* silicon–carbon bond cleavage by the F⁻ ion in water for SiC or SiCO modeled as the cluster SiF3-C(SiH3)3, 3 further explicit waters, etchant at 1 mol/L, associative path: PBE0-D3(BJ)/SMD//B3LYP-D4 (remark: this method missed its lab check) ΔG_PC relative to isolated reactants (T = 25 °C) -89.3 kJ mol⁻¹
* fluorinated bixbyite Y2O3(111) at a bridging F coverage of 3.1 nm⁻², etch step *YF + *O + HF(g) + HF(g) → *YF-F + *O-H + HF(g) (HF splitting its H-F bond over YF and O, with a second HF as the proton's relay), at a site with one Y that starts bonded to O at 2.21, O at 2.27, O at 2.30, O at 2.32, O at 2.34 and F at 2.40 Å, 1.94 nm² cell: r²SCAN+rVV10 new Y-F bond length in the product 2.16 Å, new O-H bond length in the product 1.00 Å
* Y3Al5O12 garnet, Ni dopant on an Y site: r2SCAN (remark: this charge state isn't settled) nearest-neighbour distance d_NN of Ni (neighbour: O), charge 0 2.10 Å, distance of the Ni atom from the lattice site, charge 0 0.40 Å
* SiMe3(NHSiMe3) adsorbed on GaN(0001), with OH on three in four of the top Ga atoms and H2O on the rest, coverage 0.95 per nm², intact: r²SCAN+rVV10 (remark: not checked against measurements; the slab has an unscreened polarization field; the surface is metastable, as it has a lower form) energy of adsorption, negative when adsorption is favorable -0.63 eV